[DFT (PBEsol)] Mg₃Rh₂PdIn₃ (space group P-62m, No. 189): formation enthalpy = -0.42 eV/atom
[BEEF-vdW] Ag₂SbAlSe₄ (space group I-4, No. 82): formation enthalpy = -0.34 eV/atom
[r2SCAN+rVV10] ordered Lu₂Si₁.₅Ge₀.₅O₇ (space group Pm, No. 6): formation enthalpy = -3.34 eV/atom
[MACE-MPA-0 (machine-learned potential)] YMo₂Al₄ (space group I4/mmm, No. 139): formation enthalpy = -0.40 eV/atom